Computed values

DFT (LDA) run on Ti2Co2NiSi4 (P-3m1), (11-20) surface, 7.6 Å film finished: calculated electronic band gap = 0.00 eV